Calculated properties

1. Nb2SnS6 (space group C2/m): HSE06 mean density of states in a window of roughly ±0.2 eV centred on EF 0.318 states/eV per atom